Calculated properties

Calculations on Nb$_2$IrRh (space group No. 123) with PBEsol yield a direction-averaged ρλ of 6.329 10⁻¹⁶ Ω m², a basal-plane resistivity scaling figure of merit (ρ$_{0λ}$) of 5.658 10⁻¹⁶ Ω m², a ρ × λ parallel to the c axis of 8.297 10⁻¹⁶ Ω m², a VRH Poisson's ratio of 0.329, a polycrystalline longitudinal elastic wave velocity v$_l$ of 5.531 km/s and a polycrystalline transverse sound velocity of 2.790 km/s.
With PBEsol, we obtain for Zr$_2$BTe (space group No. 166) a direction-averaged ρλ of 15.92 10⁻¹⁶ Ω m², a basal-plane resistivity scaling figure of merit (ρ$_{0λ}$) of 11.16 10⁻¹⁶ Ω m², a ρ × λ parallel to the c axis of 107.8 10⁻¹⁶ Ω m², a VRH Poisson's ratio of 0.234, a polycrystalline longitudinal elastic wave velocity v$_l$ of 5.727 km/s and a polycrystalline transverse sound velocity of 3.374 km/s.
Calculations on WCu$_2$Al (space group No. 99) with PBEsol yield a direction-averaged ρλ of 12.14 10⁻¹⁶ Ω m², a basal-plane resistivity scaling figure of merit (ρ$_{0λ}$) of 10.69 10⁻¹⁶ Ω m², a ρ × λ parallel to the c axis of 16.64 10⁻¹⁶ Ω m², a VRH Poisson's ratio of 0.322, a polycrystalline longitudinal elastic wave velocity v$_l$ of 5.185 km/s and a polycrystalline transverse sound velocity of 2.656 km/s.
With PBEsol, we obtain for CaY$_2$P (space group No. 166) a direction-averaged ρλ of 23.21 10⁻¹⁶ Ω m², a basal-plane resistivity scaling figure of merit (ρ$_{0λ}$) of 19.20 10⁻¹⁶ Ω m², a ρ × λ parallel to the c axis of 39.89 10⁻¹⁶ Ω m², a VRH Poisson's ratio of 0.290, a polycrystalline longitudinal elastic wave velocity v$_l$ of 4.253 km/s and a polycrystalline transverse sound velocity of 2.314 km/s.
With PBEsol, we obtain for Zr$_2$AuAg (space group No. 99) a direction-averaged ρλ of 13.36 10⁻¹⁶ Ω m², a basal-plane resistivity scaling figure of merit (ρ$_{0λ}$) of 12.29 10⁻¹⁶ Ω m², a ρ × λ parallel to the c axis of 16.17 10⁻¹⁶ Ω m², a VRH Poisson's ratio of 0.307, a polycrystalline longitudinal elastic wave velocity v$_l$ of 4.502 km/s and a polycrystalline transverse sound velocity of 2.374 km/s.
With PBEsol, we obtain for AuAgCu$_2$ (space group No. 123) a direction-averaged ρλ of 9.070 10⁻¹⁶ Ω m², a basal-plane resistivity scaling figure of merit (ρ$_{0λ}$) of 8.979 10⁻¹⁶ Ω m², a ρ × λ parallel to the c axis of 9.257 10⁻¹⁶ Ω m², a VRH Poisson's ratio of 0.376, a polycrystalline longitudinal elastic wave velocity v$_l$ of 4.080 km/s and a polycrystalline transverse sound velocity of 1.817 km/s.
With PBEsol, we obtain for AuNiTe$_2$ (space group No. 166) a direction-averaged ρλ of 8.731 10⁻¹⁶ Ω m², a basal-plane resistivity scaling figure of merit (ρ$_{0λ}$) of 8.014 10⁻¹⁶ Ω m², a ρ × λ parallel to the c axis of 10.63 10⁻¹⁶ Ω m², a VRH Poisson's ratio of 0.405, a polycrystalline longitudinal elastic wave velocity v$_l$ of 3.481 km/s and a polycrystalline transverse sound velocity of 1.390 km/s.
With PBEsol, we obtain for V$_2$IrCu (space group No. 123) a direction-averaged ρλ of 5.727 10⁻¹⁶ Ω m², a basal-plane resistivity scaling figure of merit (ρ$_{0λ}$) of 4.591 10⁻¹⁶ Ω m², a ρ × λ parallel to the c axis of 11.34 10⁻¹⁶ Ω m², a VRH Poisson's ratio of 0.330, a polycrystalline longitudinal elastic wave velocity v$_l$ of 5.463 km/s and a polycrystalline transverse sound velocity of 2.755 km/s.
With r2SCAN, we obtain for EuGe2-type barium disilicide (-2.25% biaxial strain parallel to (11$\bar{2}$0), zero out-of-plane strain) (remark: doubtful) a direction-averaged ρλ of 23.46 10⁻¹⁶ Ω m².
With PBEsol, we obtain for ZrTiGe (space group No. 139) a direction-averaged ρλ of 11.76 10⁻¹⁶ Ω m², a basal-plane resistivity scaling figure of merit (ρ$_{0λ}$) of 10.95 10⁻¹⁶ Ω m², a ρ × λ parallel to the c axis of 13.79 10⁻¹⁶ Ω m², an energy relative to the P$\bar{6}$2m phase of 17.55 meV per atom and a VRH Poisson's ratio of 0.288.
With PBEsol, we obtain for TiIr2Cu (space group P4/mmm) a direction-averaged ρλ of 9.468 10⁻¹⁶ Ω m², a basal-plane resistivity scaling figure of merit (ρ$_{0λ}$) of 8.153 10⁻¹⁶ Ω m², a ρ × λ parallel to the c axis of 13.98 10⁻¹⁶ Ω m², a VRH Poisson's ratio of 0.305, a polycrystalline longitudinal elastic wave velocity v$_l$ of 5.283 km/s and a polycrystalline transverse sound velocity of 2.798 km/s.
Calculations on WRu2Pd (space group P4/mmm) with PBEsol yield a direction-averaged ρλ of 9.477 10⁻¹⁶ Ω m², a basal-plane resistivity scaling figure of merit (ρ$_{0λ}$) of 8.755 10⁻¹⁶ Ω m², a ρ × λ parallel to the c axis of 11.35 10⁻¹⁶ Ω m², a VRH Poisson's ratio of 0.260, a polycrystalline longitudinal elastic wave velocity v$_l$ of 6.192 km/s and a polycrystalline transverse sound velocity of 3.527 km/s.
With PBEsol, we obtain for RuPtGa2 (space group P4/mmm) a direction-averaged ρλ of 15.76 10⁻¹⁶ Ω m², a basal-plane resistivity scaling figure of merit (ρ$_{0λ}$) of 16.12 10⁻¹⁶ Ω m², a ρ × λ parallel to the c axis of 15.10 10⁻¹⁶ Ω m², a VRH Poisson's ratio of 0.350, a polycrystalline longitudinal elastic wave velocity v$_l$ of 4.881 km/s and a polycrystalline transverse sound velocity of 2.343 km/s.
With PBEsol, we obtain for SrMgPdZn (space group No. 160) a direction-averaged ρλ of 12.81 10⁻¹⁶ Ω m², a basal-plane resistivity scaling figure of merit (ρ$_{0λ}$) of 10.75 10⁻¹⁶ Ω m², a ρ × λ parallel to the c axis of 20.76 10⁻¹⁶ Ω m², a VRH Poisson's ratio of 0.309, a polycrystalline longitudinal elastic wave velocity v$_l$ of 3.720 km/s and a polycrystalline transverse sound velocity of 1.956 km/s.
With PBEsol, we obtain for Ti$_2$TaIn (space group No. 123) a direction-averaged ρλ of 10.32 10⁻¹⁶ Ω m², a basal-plane resistivity scaling figure of merit (ρ$_{0λ}$) of 8.489 10⁻¹⁶ Ω m², a ρ × λ parallel to the c axis of 18.11 10⁻¹⁶ Ω m², a VRH Poisson's ratio of 0.301, a polycrystalline longitudinal elastic wave velocity v$_l$ of 4.734 km/s and a polycrystalline transverse sound velocity of 2.526 km/s.
With PBEsol, we obtain for Ta2CuAl (space group I4/mmm) a direction-averaged ρλ of 10.90 10⁻¹⁶ Ω m², a basal-plane resistivity scaling figure of merit (ρ$_{0λ}$) of 8.352 10⁻¹⁶ Ω m², a ρ × λ parallel to the c axis of 27.99 10⁻¹⁶ Ω m² and a VRH Poisson's ratio of 0.333.
With PBEsol, we obtain for La2AgCu (space group P4/mmm) a direction-averaged ρλ of 12.15 10⁻¹⁶ Ω m², a basal-plane resistivity scaling figure of merit (ρ$_{0λ}$) of 11.11 10⁻¹⁶ Ω m², a ρ × λ parallel to the c axis of 14.95 10⁻¹⁶ Ω m², a VRH Poisson's ratio of 0.362, a polycrystalline longitudinal elastic wave velocity v$_l$ of 3.278 km/s and a polycrystalline transverse sound velocity of 1.525 km/s.
With PBEsol, we obtain for TiMoWAl (space group P4mm) a direction-averaged ρλ of 16.90 10⁻¹⁶ Ω m², a basal-plane resistivity scaling figure of merit (ρ$_{0λ}$) of 13.75 10⁻¹⁶ Ω m², a ρ × λ parallel to the c axis of 31.24 10⁻¹⁶ Ω m², a VRH Poisson's ratio of 0.285, a polycrystalline longitudinal elastic wave velocity v$_l$ of 5.791 km/s and a polycrystalline transverse sound velocity of 3.175 km/s.
With PBEsol, we obtain for ZrZn$_2$Ga (space group No. 139) a direction-averaged ρλ of 9.563 10⁻¹⁶ Ω m², a basal-plane resistivity scaling figure of merit (ρ$_{0λ}$) of 10.56 10⁻¹⁶ Ω m², a ρ × λ parallel to the c axis of 8.038 10⁻¹⁶ Ω m², a VRH Poisson's ratio of 0.327, a polycrystalline longitudinal elastic wave velocity v$_l$ of 4.612 km/s and a polycrystalline transverse sound velocity of 2.336 km/s.
With PBEsol, we obtain for Ni$_3$In (space group No. 139) a direction-averaged ρλ of 9.179 10⁻¹⁶ Ω m², a basal-plane resistivity scaling figure of merit (ρ$_{0λ}$) of 10.99 10⁻¹⁶ Ω m², a ρ × λ parallel to the c axis of 6.905 10⁻¹⁶ Ω m², a VRH Poisson's ratio of 0.355, a polycrystalline longitudinal elastic wave velocity v$_l$ of 5.140 km/s and a polycrystalline transverse sound velocity of 2.434 km/s.
With PBEsol, we obtain for BaZn$_3$ (space group No. 123) a direction-averaged ρλ of 11.45 10⁻¹⁶ Ω m², a basal-plane resistivity scaling figure of merit (ρ$_{0λ}$) of 9.289 10⁻¹⁶ Ω m², a ρ × λ parallel to the c axis of 21.41 10⁻¹⁶ Ω m², a VRH Poisson's ratio of 0.394, a polycrystalline longitudinal elastic wave velocity v$_l$ of 2.699 km/s and a polycrystalline transverse sound velocity of 1.131 km/s.
Calculations on WCuPtNi (space group No. 119) with PBEsol yield a direction-averaged ρλ of 11.65 10⁻¹⁶ Ω m², a basal-plane resistivity scaling figure of merit (ρ$_{0λ}$) of 9.057 10⁻¹⁶ Ω m², a ρ × λ parallel to the c axis of 27.26 10⁻¹⁶ Ω m², a VRH Poisson's ratio of 0.373, a polycrystalline longitudinal elastic wave velocity v$_l$ of 4.811 km/s and a polycrystalline transverse sound velocity of 2.166 km/s.
Calculations on Y$_2$TiNbGe$_2$ (space group No. 115) with PBEsol yield a direction-averaged ρλ of 19.36 10⁻¹⁶ Ω m², a basal-plane resistivity scaling figure of merit (ρ$_{0λ}$) of 15.15 10⁻¹⁶ Ω m², a ρ × λ parallel to the c axis of 43.68 10⁻¹⁶ Ω m² and a VRH Poisson's ratio of 0.290.
With PBEsol, we obtain for SrPt2Al (space group R-3m) a direction-averaged ρλ of 15.38 10⁻¹⁶ Ω m², a basal-plane resistivity scaling figure of merit (ρ$_{0λ}$) of 12.01 10⁻¹⁶ Ω m², a ρ × λ parallel to the c axis of 34.95 10⁻¹⁶ Ω m², a VRH Poisson's ratio of 0.303, a polycrystalline longitudinal elastic wave velocity v$_l$ of 3.454 km/s and a polycrystalline transverse sound velocity of 1.834 km/s.